First-principles data

amorphous In-Ga-Zn oxide (In:Ga:Zn = 4:1:1), Zn atom (bonded to 4 O at 1.93 to 1.99 Å), defect-free, quenched sample 7 by r2SCAN with semicore states (remark: such values missed their lab check; a learned potential made the glass; the sign means little, as η is near 1) -> electric quadrupole interaction constant C_Q(⁶⁷Zn) -16.1 MHz
BP (F-43m) with a substitutional oxygen concentration of 2.7×10²¹ cm⁻³ (6.25% of the phosphorus sublattice), ordered doping, neutral 3m-symmetry centers, lattice parameters constrained to undoped r2SCAN values, excluding spin-orbit coupling by LAK on r2SCAN geometries (remark: not checked against measurements; one dopant per cell can't show mixed charge states) -> number of mobile carriers per dopant in the bands of the host 0.00
shorted FeCAP made of (111)-oriented Pca21 ZrO2 and Ru(0001) electrodes, 6 cation planes thick, hcp Ru strained to fit the film, abrupt single-domain model, polarization counted from cubic fluorite, with 1 O added for each outermost cation at its top interface, at the top electrode by r2SCAN+rVV10 (remark: this method missed its lab check; includes any change in the interface's bonding) -> electron barrier change ΔΦ_n upon polarization switching (away from the electrode minus toward it) 0.34 eV, eff. screening length 0.050 Å
LaSi2 with an amorphous structure, quenched from the melt, no thermal motion by LDA + Kubo-Greenwood on PBEsol geometries (remark: the same calculation in r2SCAN missed its lab check on glasses; such Si-rich glasses come out far too low; a learned potential made the glass) -> residual resistivity ρ_0 228 μΩ·cm